DFT results

When the reaction Ti(CH3NCH2)* → Ti* + CH3NCH2* on Si-terminated C54-TiSi2(111) is calculated with optB88-vdW//rev-vdW-DF2 (remark: this method puts whole depositions too far uphill), the reaction energy (each species adsorbed separately) is 0.16 eV. We ran transition-state theory on r²SCAN+rVV10 on the reaction [C2H3O2]* + Hf(OtBu)4 → OtBu* + [C2H3O2]Hf(OtBu)3 (Hf(OtBu)4 = tetrakis(tert-butoxo)hafnium) at a full inhibitor layer of acetic acid (bound by AcOH + NH2* → C2H3O2* + NH3; 4.3 per nm²), less one molecule per cell, on a-Si₃N₄ with 4.3 NH₂/nm² and 4.3 NH/nm² (1.16 nm² slab cell, gas phase at 10 Pa) (remark: not checked against measurements; an unconfirmed saddle; crowded by its periodic images; its edge-sharing tetrahedra may be unusually reactive; one patch of a glass that a learned potential made; the slab has a lower form; with estimated vibrations) and found that its log10 of the net rate per site in s⁻¹, ignoring competing reactions (150 °C) is -31.5, its log10 of the net rate per site in s⁻¹, ignoring competing reactions (250 °C) is -27.0 and its log10 of the net rate per site in s⁻¹, ignoring competing reactions (350 °C) is -23.9. When imidazole adsorbed on clean tungsten (110) surface (1.13 nm² slab cell, gas phase at 10 Pa) is calculated with transition-state theory on r²SCAN+rVV10, the log10 of the equilibrium fractional coverage by the intact molecule, ignoring reactions (250 °C) is 0.0. We ran HSE06 at r²SCAN's lattice on a niobium–silicon defect pair (Nb_{Hf}–Si_{Hf}) in m-hafnium oxide (charge state +1, C1 symmetry) and found that its mean distance from Si to 3 O neighbours (for the defect's Si) is 1.660 Å. When the aqueous oxidation of the Si-H bond of Si(SiH3)(NH2)(OH)-H (a cluster model of silicon with nitrogen) by HO2⁻ (3 further explicit waters, etchant at 1 mol/L, multistep oxidation) is calculated with PBE0-D3(BJ)/SMD//B3LYP-D4 (remark: this method missed its lab check), the Gibbs energy of the reactant complex relative to the separated reactants (25 °C) is -7.6 kJ/mol, the Gibbs energy of the first transition state relative to the separated reactants (Si-O forms, 25 °C) is 24.5 kJ/mol, the Gibbs energy of the intermediate relative to the separated reactants (adduct, 25 °C) is 4.8 kJ/mol, the Gibbs energy of the second transition state relative to the separated reactants (H-O forms, Si-H breaks, O-O breaks and H transfer, 25 °C) is 34.8 kJ/mol and the Gibbs energy of the product complex relative to the separated reactants (25 °C) is -445.3 kJ/mol. When a single nitrogen atom substituted into the rhodium lattice 4.3 Å beneath the (111) face (N displaced from the lattice site after relaxation) is calculated with r²SCAN+rVV10 on rescaled rev-vdW-DF2 geometries (remark: the same calculation in rev-vdW-DF2 missed its lab check on pure metals; the slab may have a lower magnetic state), the substitution energy (N taken from gaseous NH3 minus 3/2 H2, Rh returned to solid Rh) is 3.90 eV. When the reaction NH2* + H* → NH3(g) (recombinative desorption) at an adatom and the nearest rest atom (N-H and Al-NH2) on otherwise H-covered AlN(0001)-2×2 with N adatoms (simulation cell of area 1.00 nm²) is calculated with rev-vdW-DF2//r²SCAN+rVV10 (remark: not checked against measurements), the reaction energy (to the separated products) is 3.52 eV, the reaction energy (to the adsorbed products, before desorption) is 1.79 eV and the desorption energy of the gaseous product is 1.73 eV. When the aqueous oxidation of the Ge-Ge bond of Ge(SiH3)2(OH)-GeH3 (a cluster model of SiGe) by peracetic acid (single-step oxidation in 1 M etchant, 3 extra water molecules treated explicitly) is calculated with PBE0-D3(BJ)/SMD//B3LYP-D4 (remark: this method missed its lab check; the change with temperature is unreliable; B3LYP-D4 and ωB97M-V disagree, so the saddle may be misplaced; ωB97M-V's barriers for Ge and SiGe are far above those from measured etch rates), the log10 of the Eyring rate per bond in s⁻¹ (80 °C, 1 mol/L of etchant) is -5.8.